Calculated properties

r2SCAN meta-GGA gives tetragonal Co1 Li5 N4 (P4/m, tetragonal) a magnetic moment of 0.00 Bohr magnetons per atom.